{"formula": "CoPtSi2", "sg": "Pmc21", "case": "(010) surface, 11.8 Å film", "xc": "PET-OMat-S (machine-learned potential)", "surface energy [J/m²]": 1.96}